DFT results

crystal, system, functional, remark, "base-10 logarithm of the per-site net rate in s⁻¹ at 150 °C, assuming no competing reactions", "base-10 logarithm of the per-site net rate in s⁻¹ at 250 °C, assuming no competing reactions", "base-10 logarithm of the per-site net rate in s⁻¹ at 350 °C, assuming no competing reactions"
"dehydrated a-SiO2 (1.4 free OH nm⁻², strained and exposed Si)", "reaction [C6H6N]* + Ru(tmm)(CO)3 → [C6H6N]Ru(tmm)(CO)2* + CO (Ru(tmm)(CO)3 = tricarbonyl(trimethylenemethane)ruthenium) at a full inhibitor layer of aniline (bound by aniline → C6H6N* + H*; 1.4 per nm²), less one molecule per cell,, 1.45 nm² surface unit cell, gas-phase pressure of 10 Pa", transition-state theory on r2SCAN+rVV10, not checked against measurements; an unconfirmed saddle; one patch of a glass that a learned potential made; the separated products may be too high; the slab has a lower form; with estimated vibrations, -18.5, -15.2, -12.9